Simulation summary

| Crystal | Space group | Case | Method | Result |
|---|---|---|---|---|
| half-Heusler LiAuSb | - | - | r²SCAN | shortest Au–Sb distance 2.76 Å; shortest Li–Sb distance 2.76 Å |
| Ni3Ir | Cmmm | iridium-193 Mössbauer spectra | r²SCAN | Ir Mössbauer isomer shift with respect to iridium metal 1.10 mm/s |